1. Fe-Pt-Ni compound FePt2Ni (space group P4/mmm, tetragonal), +2% uniaxial deformation along [001], cell otherwise fixed: SevenNet-0 (machine-learned potential) strain energy Es 3.636 meV atom⁻¹, uniaxial stress σ (positive in tension) 4.355 GPa
2. InMgSe2I (space group P2/m, monoclinic): PBEsol V/N 28.4 Å3/atom
3. hcp Mg (space group P63/mmc), started as hcp: PBEsol calculated density 1.794 g/cm^3, nearest-neighbor distance averaged over all atoms 3.158 angstrom, unit-cell edge length a 3.180 angstrom, lattice parameter c 5.138 angstrom, shortest Mg–X distance (X any atom) 3.158 angstrom [experimental value: density 1.74 g/cm³ (cast), a = 3.21, c = 5.21 Å (hcp, 298 K)]
4. Nb4BCP2 (space group P-3m1, trigonal): SevenNet-0 (machine-learned potential) incompressibility 202 GPa